## MoN (molybdenum nitride) (space group Pnma), Be diffusion by exchange with a vacancy, substituting for Mo, with an Mo vacancy partner, cell setting b < c < a
PBEsol on r²SCAN geometries results
remark: not checked against measurements; the perfect host can distort, which makes this less sure; a structure wasn't relaxed in its final electronic state
solute-vacancy binding energy (positive if they attract): 1.03 eV

## AlN(0001), θ(F) = 0.75 ML with respect to top Al, etch step *AlF2 + *N + HF(g) + HF(g) → *AlF2-F + *N-H + HF(g), where F is shared with Al (HF splitting its H-F bond over AlF2 and N, with a second HF as the proton's relay), in-plane cell area of 1.00 nm²
HSE06-D3(BJ)//r²SCAN+rVV10 results
remark: one edge is a state of the slab's back; the polar slab has an unscreened field
computed gap of the thin slab with its surface states (before the step): 3.95 eV
highest occupied level of the slab (before the step, relative to vacuum): -9.03 eV
lowest unoccupied level of the slab (before the step, relative to vacuum): -5.08 eV

## hydroxylated m-HfO2(-111) (2.3 terminal OH nm⁻², 2.3 bridging OH nm⁻²), reaction O-H* + VO(OiPr)3 → O-VO(OiPr)2* + iPrOH (first ligand exchange), surface supercell of 1.31 nm²
r²SCAN+rVV10 results
Bader charge of the reacting V atom at the transition state: 2.29 e

## β-Si3N4(10-10) with surface densities of 4.5 nm⁻² for NH2 and 4.5 nm⁻² for NH, band of the free N-H stretch of hydrogen-bonded NH2 bonded to Hf and Si (one mode per cell) at the reacting site after the step N-H* + Hf(NMe2)4 → N-Hf(NMe2)3* + HNMe2, simulation cell of 1.3 nm²
rev-vdW-DF2 results
remark: such values missed their lab check in r2SCAN+rVV10; the product may have lower forms
harmonic wavenumber: 3352 cm-1

## hexagonal La2O3, defect pair of an O-site vacancy and a substitutional Si impurity at the La site, charge 0, spin 1/2, on the O site with 4 La at a mean 2.39 Å, about Cs symmetry, nucleus: La with 6 O at 2.38 to 2.76 Å, with the most spin, mean of 2 alike
DD-PBE0 on HSE06 geometries results
remark: this charge is never the stable one
net spin on the atom (in its Voronoi cell): 0.185 electrons

## α-cristobalite SiO2(101) with a single-silanol surface concentration of 4.9 × 10¹⁴ cm⁻², reaction O-Al(OiPr)2* + H2O → O-Al(OH)(OiPr)* + iPrOH (co-reactant's ligand exchange; following O-H* + Al(OiPr)3 → O-Al(OiPr)2* + iPrOH; the grafted Al is bonded to one O and one OH of the surface), simulation cell of area 1.63 nm²
HSE06-D3(BJ)//r²SCAN+rVV10 results
computed gap of the thin slab with its surface states (before the step): 6.53 eV
highest occupied level of the slab (before the step, relative to vacuum): -7.59 eV
lowest unoccupied level of the slab (before the step, relative to vacuum): -1.07 eV
computed gap of the thin slab with its surface states (at the transition state): 6.19 eV
computed gap of the thin slab with its surface states (after the step, with any gaseous product gone): 6.44 eV
highest occupied level of the slab (after the step, with any gaseous product gone, relative to vacuum): -7.99 eV

## Ge adatom on Al(111)
r²SCAN+rVV10 results
distance to the nearest Al atom (at its lowest site): 2.51 Å
height above the clean surface's outermost atom (at its lowest site): 1.77 Å
magnitude of its Hirshfeld spin moment (at its lowest site): 0.00 μB
energy in the hcp hollow less that in the fcc hollow: -0.011 eV

## the gas-phase protolysis TiCpCl3 + HCOOH → Ti(HCOO)Cl3 + CpH
ωB97X-D3(BJ) results
activation entropy at 298 K and 1 bar (from separated reactants, singlet path): -182.1 J/(mol K)
zero-point contribution to the activation enthalpy (from separated reactants, singlet path): -14.4 kJ/mol

## gaseous TiCl4(NMe3), name: tetrachloro(trimethylamine)titanium
binary-encounter-Bethe (BEB) theory on Hartree-Fock orbitals with an ωB97M-V threshold results
remark: not checked against measurements
total electron-impact ionization cross section at 12 eV: 0.255 Å²
total electron-impact ionization cross section at 15 eV: 2.22 Å²

## HfZrO4 (space group Pc), W on Hf's site next to interstitial H, polar orthorhombic phase, Hf and Zr in alternate (001) planes, charge -2, spin 1/2, about C1 symmetry, nucleus: Zr with 7 O at 2.03 to 2.35 Å, 3.76 Å from the atom with the most spin
HSE06 results
remark: hardly checked against measurements for such a metal; the isotropic part lacks core polarization
axial ⁹¹Zr hyperfine coupling b (A∥ = a + 2b): -0.68 MHz

## gas-phase reaction Zn(C2H5)2 → Zn(CH3CH) + C2H6
r²SCAN+rVV10//PBE0-D3(BJ) results
remark: not checked against measurements
reaction enthalpy at 298 K: 232.1 kJ/mol

## amorphous indium zinc oxide with an atomic In:Zn ratio of 1:3, O atom (bonded to 2 In and 3 Zn; 3.71 Å from the defect) at an O vacancy (charge +2; the missing O was bonded to 1 In and 3 Zn; nearest metals Zn at 2.2 Å, Zn at 2.4 Å, Zn at 2.4 Å, In at 2.6 Å and Zn at 3.1 Å)
r2SCAN results
remark: not checked against measurements; a learned potential made the glass; without the cell's charged background, about 0.2 eV higher per unit of positive charge; with the core hole its sign may differ
initial-state O 1s binding-energy shift (relative to its element's mean in the defect-free film): -0.26 eV
initial-state O 1s binding-energy shift (relative to the same atom without the defect): -0.18 eV

## an N vacancy with added 2 H near the interface of Si3N4 on Si(001), 0.3 Å into the amorphous Si3N4 from interface 1
HSE06 results
remark: one site in one model; a nearby site is lower; a lower state of another sort isn't counted; not checked against measurements
binding energy (positive if bound) relative to 2 separate atoms of interstitial H 4.3 Å into the amorphous Si3N4 (Fermi level at the VBM of Si): 2.56 eV

## Si(100)(2×1) with 0.5 ML NH2 and 0.5 ML H paired on each dimer, with NH2 confined to one side of the row, O atom (in C5H2F6O2; bonded to H and C; accepting an H bond from N, donating an H bond to O) of reacted hexafluoroacetylacetone (enol) (inserted into a surface Si-Si bond), surface concentration Γ = 0.85 nm⁻²
r²SCAN ΔSCF on r²SCAN+rVV10 geometries results
remark: not checked against measurements; other products may be lower
core-level O 1s binding-energy shift (relative to O bonded to H and C in gaseous Hhfac): -2.52 eV
initial-state part of the O 1s shift (relative to O bonded to H and C in gaseous Hhfac): -1.20 eV
final-state (screening) part of the O 1s shift (relative to O bonded to H and C in gaseous Hhfac): -1.32 eV

## the aqueous cleavage of the Ta-O bond of TaO(OH)2-OTaO(OH)2 (a cluster model of Ta2O5) by H3PO4, 4 further explicit waters, etchant at 1 mol/L, a path on which the metal first binds the new group
PBE0-D3(BJ)/SMD//B3LYP-D4 results
remark: this method missed its lab check; includes the metal's uptake of water; the metal may hold too few waters; forms with a further bridge, which can be much lower, were left out
Gibbs energy of the reactant complex relative to the separated reactants (25 °C): -92.1 kJ/mol
Gibbs energy of the first transition state relative to the separated reactants (Ta-O forms, 25 °C): -56.1 kJ/mol
Gibbs energy of the first intermediate relative to the separated reactants (with the bond whole and a new group other than water on the metal, 25 °C): -104.6 kJ/mol
Gibbs energy of the second transition state relative to the separated reactants (Ta-O forms, 25 °C): -73.7 kJ/mol
Gibbs energy of the second intermediate relative to the separated reactants (with the bond whole and a new group other than water on the metal, 25 °C): -92.1 kJ/mol
Gibbs energy of the third transition state relative to the separated reactants (H transfer, 25 °C): -65.9 kJ/mol

## TiSi2 (space group Cmcm), Pt migration by the vacancy mechanism, on Si's site, paired with a vacancy of Si, axes a < c < b
optB86b-vdW on r²SCAN geometries results
remark: not checked against measurements; activation energies built on it missed their lab check
migration barrier (within the (010) plane): 1.23 eV
upper bound on the migration barrier (in all three dimensions): 2.45 eV
top of the highest hop in which the guest moves (above the lowest guest-vacancy pair): 1.23 eV